Calculated properties

double perovskite NaBa2O6I by PBE0@PBE -> calculated lowest direct band-gap energy E_dir 4.985 eV
NiAl3 in Pmmm by vdW-DF -> near-Fermi-level density of states (DOS, window half-width ≈ 0.2 eV) 0.435 states/eV per atom, mean Fermi velocity ⟨vF⟩ 7.440 10⁵ m/s
Pd2Co3Pt2Ni in I-4m2, on the lattice of Fe2Co3Pt2Ni by HSE12 -> net magnetic moment μ 1.14 Bohr magnetons per atom
Rh3PtCu4 in P2/m by hybrid DFT (HSE06) -> calculated energy band gap 0.00 eV
Cu2GaMnSe4 in I-42m by DFT-PBEsol -> near-Fermi-level density of states (DOS, window half-width ≈ 0.2 eV) 0.321 states/eV per atom, degree of spin polarisation around EF 98.47 %, maximum atom-resolved spin moment 3.751 μB
Y4Co3Pt in P4/mmm by OFR2 (remark: doubtful: it includes the strain energy of another functional's geometry) -> formation enthalpy -0.40 eV atom⁻¹
Re5Ga in Cmmm, on the lattice of Mn5Ga by PBEsol+SOC -> calculated energy band gap 0.00 eV
Cs4RbCuSb2 in R-3m, -1% uniaxial strain along [1-100] by DFT (LDA) -> electron band mass 0.16 m0